r2SCAN predicts that HfZrTi2Fe2Ru2 in P-4m2 has a ΔHf of -0.42 eV per atom.
PET-MAD-S 1.6 (machine-learned potential) gives Pd5Al3 in Cmmm a ΔHf of -0.84 eV per atom.
revTPSS predicts that Ir5Ni2Si2Ge2 in P3m1 (remark: doubtful: it includes the strain energy of another functional's geometry) has a ΔHf of -0.29 eV per atom.
HSE06 predicts that LiCdSeH in R-3m has a ΔHf of -0.52 eV per atom.
SCAN predicts that InAl4P2As3 in Imm2 has a ΔHf of -0.59 eV per atom.
HSE06 gives Mn3CoPtNi7 in Pmm2 (remark: doubtful: it includes the strain energy of another functional's geometry) a ΔHf of -0.29 eV per atom.
PET-MAD-S 1.6 (machine-learned potential) gives ordered Be2Hf0.25Ti0.75 in Fmmm a ΔHf of -0.17 eV per atom.
r²SCAN+rVV10 gives NaSeO4 in P-1 (remark: doubtful: it includes the strain energy of another functional's geometry) a ΔHf of -1.04 eV per atom.
rMS-RPBEl predicts that CaCoSb2 in P4/nmm (remark: doubtful: it includes the strain energy of another functional's geometry) has a ΔHf of -0.44 eV per atom.
PET-MAD-S 1.6 (machine-learned potential) gives Ti5Al in P-62m a ΔHf of -0.17 eV per atom.
r2SCAN gives SbInO3 in Cm a ΔHf of -1.60 eV per atom.
LDA predicts that Pt7Co in I4/mmm (remark: not the ground state) has a ΔHf of 0.00 eV per atom.
PET-OMAD-S (machine-learned potential) gives TiAl6 in C2/m a ΔHf of -0.12 eV per atom.
PBEsol predicts that Sr2Pt3AuPb4 in P-4m2 has a ΔHf of -0.44 eV per atom.
PBEsol gives Na2ScSbSe2S2 in P2/m a ΔHf of -1.16 eV per atom.
r²SCAN-L predicts that NbRu4Al3 in I41/amd (remark: doubtful: it includes the strain energy of another functional's geometry) has a ΔHf of -0.69 eV per atom.
optB88-vdW gives ordered Ga0.875Al0.125Se in P3m1 (remark: doubtful: it includes the strain energy of another functional's geometry) a ΔHf of -0.60 eV per atom.
PBEsol gives HoFe3Cu2 in P6/mmm a ΔHf of 0.04 eV per atom.
LDA predicts that Ta4C3P in R-3m (remark: doubtful: it includes the strain energy of another functional's geometry) has a ΔHf of -0.64 eV per atom.
PET-OMat-S (machine-learned potential) gives La4GeP2Se in Imma a ΔHf of -1.53 eV per atom.
r²SCAN+D3(BJ)-ATM predicts that Cu2AlInO4 in R-3m has a ΔHf of -1.71 eV per atom.
PBEsol gives In2BiTe in R-3m a ΔHf of -0.11 eV per atom.
PET-OMat-S (machine-learned potential) predicts that ZrSn2Se3S3 in R3 (remark: doubtful: it includes the strain energy of another functional's geometry) has a ΔHf of -0.66 eV per atom.
r2SCAN predicts that vacancy-ordered double perovskite Cs2SnCl6 in Fm-3m has a ΔHf of -1.78 eV per atom.
RPA@r²SCAN predicts that Hf3CoNi2Si3 in P3m1 has a ΔHf of -0.20 eV per atom.
r²SCAN+D4 predicts that C6H8N2O4 in P21/c has a ΔHf of -0.46 eV per atom.
r2SCAN predicts that Cs2NaBi in P63/mmc has a ΔHf of -0.52 eV per atom.
PET-OMAD-S (machine-learned potential) predicts that Ag7Ge in Fm-3m has a ΔHf of 0.03 eV per atom.
HSE06 predicts that ZrNb2Si3Ge3 in C2 has a ΔHf of -0.52 eV per atom.
HSE06 predicts that MgCdCl2 in C2/m (remark: doubtful: it includes the strain energy of another functional's geometry) has a ΔHf of -1.34 eV per atom.
LDA gives Zn2NiO3 in P-3m1 (remark: doubtful: it includes the strain energy of another functional's geometry) a ΔHf of -1.38 eV per atom.
PBEsol predicts that KAu2As in Cmcm has a ΔHf of -0.22 eV per atom.